Simulation summary

tetragonal Sb2H8IBr (P4mm, no. 99) | LAK (remark: doubtful: it includes the strain energy of another functional's geometry) | energy of mixing ΔE_mix (reference states: SbH4Br and SbH4I, both in space group P4/nmm): 5.401 meV per atom